With r2SCAN+SOC, we obtain for the neutral point defect Au<sub>i</sub> in tetragonal Ca<sub>2</sub>Pt<sub>3</sub>AuGe<sub>4</sub> in P-4m2 (30-atom cell) a density of states within about 0.4 eV of the Fermi level of 0.383 states/eV per atom.
With HSE, we obtain for the (010) surface plane of monoclinic Y<sub>5</sub>HfN<sub>6</sub> in C2/m (15.2 Å film) (remark: doubtful: it includes the strain energy of another functional's geometry) a surface energy of 2.2 J/m2.
Calculations on the point defect Ir<sub>Co</sub> in monoclinic Hf<sub>4</sub>CoBi<sub>2</sub> in C2/c (1 in 4) with SG4 yield a density of states within about 0.4 eV of the Fermi level of 0.761 states/eV per atom.
With vdW-DF2, we obtain for the point defect Au<sub>Zn</sub> (site 3 of 5) in monoclinic MgZn<sub>5</sub>S<sub>5</sub>Se in Pm (1 in 20) a net spin moment of the cell of 0.998 μB and a largest spin moment on one atom of 0.236 μB.
Calculations on the neutral point defect Zn<sub>W</sub> in cubic WRu<sub>2</sub>Zn in Fm-3m (32-atom cell) with vdW-DF3-opt1 yield a density of states within about 0.4 eV of the Fermi level of 0.408 states/eV per atom.
Calculations on the point defect Na<sub>Ca</sub> in orthorhombic BaCaZnSe<sub>3</sub> in Cmcm (1 in 6) with GGA-PBEsol yield a substitution energy of 3.1 eV.
With HSE, we obtain for trigonal Sr<sub>5</sub>PbTe<sub>6</sub> in P-31m (remark: doubtful) a hole mass (harmonic mean over directions) of 0.624 m_e.
Calculations on a neutral Zn-on-Mo antisite in Mo2Zn9Al3 in P-3m1 (42-atom cell) with r2SCAN+D3(BJ) (remark: doubtful: the average over energy may be far from the value at the Fermi level itself, and can even change the other way) yield a density of states within about 0.4 eV of the Fermi level of 0.245 states/eV per atom.
Calculations on the (100) surface plane of orthorhombic Cd<sub>2</sub>SSe in Pmmn (7.8 Å film) with r2SCAN+D3(BJ)-ATM yield an electron affinity of 4.8 eV.
With HISS, we obtain for the (101) surface plane of tetragonal Rb<sub>2</sub>TiCl<sub>4</sub>Br<sub>2</sub> in I4/mmm (11.7 Å film) an ionization potential of 7.7 eV.
With r²SCAN, we obtain for tetragonal RbSrSb in P4/nmm an electron effective mass of 0.25 m_e.
Calculations on Rh substituting for Cu in Au3Cu in Pm-3m (1 in 8) with GGA-PBEsol yield a substitution energy of 0.7 eV.